DFT results

Task: estimate the DFT-PBE result for the (10-10) surface of AlCu (space group R-3m) (5.6 Å film).
Answer: N(E) within ~0.2 eV of EF 0.343 states/eV per atom